Calculated properties

AlMn2SbO6 (space group R3, rhombohedral) was studied in HSE, where its calculated band gap equals 3.20 eV. Y2AgF7 (space group R-3m) was studied in r²SCAN, where its net magnetic moment equals 0.00 μB/atom. K3CuO2 (space group I4/mmm) was studied in r²SCAN, where its density equals 2.79 g/cm³, its energy above competing phases equals 37 meV/atom and its cohesive energy equals 3.18 eV/atom. CsAgCdP4 (space group I-4m2) was studied in HSEsol, where its formation energy equals -0.17 eV/atom. Within r²SCAN, Pb2Li10O7 (space group C2/m, monoclinic) is found to have a net magnetic moment of 0.00 μB/atom. LiMgPtP (space group F-43m) was studied in GGA-PBE, where its calculated band gap equals 0.00 eV. Within r²SCAN+U, Cs2MnF5 (space group I4mm) (remark: the magnetic order is undecided) is found to have a net magnetic moment of 0.50 μB/atom. Within HSE, KMg2Zn2P3 (space group R-3m) is found to have a calculated band gap of 1.75 eV.